With ωB97X-D3(BJ), we obtain for the ligand-exchange pathway from HfF<sub>4</sub> + SiH<sub>2</sub>Cl<sub>2</sub> to HfHF<sub>3</sub> + SiHCl<sub>2</sub>F in the gas phase an interatomic distance R(Hf-H) of the newly created bond in the first product of 1.85 Å, a MBO(Hf–H) for the new bond in the first product of 0.97, a Hirshfeld charge of Hf in the first product of 0.96 e, a Si-F bond length in the second product (bond formed by the reaction) of 1.59 Å, a Si-F Mayer BO (bond formed, product 2) of 1.15 and a Hirshfeld charge at the Si center of the second product of 0.43 e. Calculations on gaseous HfH(iPr)3 (name: hydridotriisopropylhafnium) with ωB97X-D3(BJ) yield a Hf–H interatomic distance (central atom to ligand) of 1.891 Å, a smallest hafnium–carbon internuclear separation (central atom to ligand) of 2.196 Å, a maximum Hf–C distance (central atom to ligand) of 2.209 Å, a smallest C–Hf–C valence angle of 106 degrees, a largest C–Hf–C bond angle of 110 degrees and a smallest C–Hf–H bond angle of 109 degrees. Calculations on gaseous HfH with PBE0-D3(BJ) (remark: spin-orbit coupling is treated only roughly) yield a Hf-H bond distance, center to ligand of 1.816 Å, an intrinsic atomic orbital (IAO) charge of the central Hf atom of 0.33 e and a net atomic charge of the central hafnium atom by Bader partitioning of 0.56 e. Calculations on gaseous HfHCl3 with PBE0-D3(BJ) yield a Hf-H bond distance, center to ligand of 1.811 Å, a Hf-Cl bond distance, center to ligand of 2.302 Å, an intrinsic atomic orbital (IAO) charge of the central Hf atom of 1.22 e and a net atomic charge of the central hafnium atom by Bader partitioning of 2.36 e. Calculations on gaseous HfH4⁻ (doublet, anion of: hafnium tetrahydride) with ωB97X-D3(BJ) yield a Hf–H interatomic distance (central atom to ligand) of 1.943 Å, a smallest H–Hf–H valence angle of 102 degrees and a largest H–Hf–H bond angle of 126 degrees. With ωB97X-D3(BJ), we obtain for gaseous HfH(iPr)3⁻ (doublet, anion of: hydridotriisopropylhafnium) (remark: the ion is at best metastable) a Hf–H interatomic distance (central atom to ligand) of 1.963 Å, a smallest hafnium–carbon internuclear separation (central atom to ligand) of 2.283 Å, a maximum Hf–C distance (central atom to ligand) of 2.313 Å, a smallest C–Hf–C valence angle of 100 degrees, a largest C–Hf–C bond angle of 127 degrees and a smallest C–Hf–H bond angle of 97 degrees. Calculations on the ligand-exchange pathway from HfI<sub>4</sub> + BH<sub>3</sub> to HfHI<sub>3</sub> + BH<sub>2</sub>I in the gas phase with ωB97X-D3(BJ) yield an interatomic distance R(Hf-H) of the newly created bond in the first product of 1.82 Å, a MBO(Hf–H) for the new bond in the first product of 0.99, a Hirshfeld charge of Hf in the first product of 0.46 e, a B-I bond length in the second product (bond formed by the reaction) of 2.10 Å, a B-I Mayer BO (bond formed, product 2) of 1.36 and a Hirshfeld charge at the B center of the second product of 0.12 e. With ωB97X-D3(BJ), we obtain for the gas-phase ligand exchange Hf(CH3O)4 + Si2H6 → HfH(CH3O)3 + CH3OSiH2SiH3 an interatomic distance R(Hf-H) of the newly created bond in the first product of 1.87 Å, a MBO(Hf–H) for the new bond in the first product of 0.95, a Hirshfeld charge of Hf in the first product of 0.79 e, a Si-O bond length in the second product (bond formed by the reaction) of 1.65 Å, a Si-O Mayer BO (bond formed, product 2) of 1.14 and a Si Hirshfeld charge (reaction site, product 2) of 0.29 e. Calculations on the ligand-exchange pathway from HfI<sub>4</sub> + AlH(CH<sub>3</sub>)<sub>2</sub> to HfHI<sub>3</sub> + Al(CH<sub>3</sub>)<sub>2</sub>I in the gas phase with ωB97X-D3(BJ) yield an interatomic distance R(Hf-H) of the newly created bond in the first product of 1.82 Å, a MBO(Hf–H) for the new bond in the first product of 0.99, a Hirshfeld charge of Hf in the first product of 0.46 e, an Al-I bond length in the second product (bond formed by the reaction) of 2.47 Å, an Al-I Mayer BO (bond formed, product 2) of 1.13 and a Hirshfeld charge at the Al center of the second product of 0.53 e. With ωB97X-D3(BJ), we obtain for gaseous HfH(NMe2)2⁻ (singlet, anion of: bis(dimethylamido)hydridohafnium) a Hf–H interatomic distance (central atom to ligand) of 1.926 Å, a Hf–N interatomic distance (central atom to ligand) of 2.065 Å, a smallest H–Hf–N bond angle of 109 degrees, a largest H–Hf–N bond angle of 136 degrees and a N-Hf-N bond angle of 107 degrees.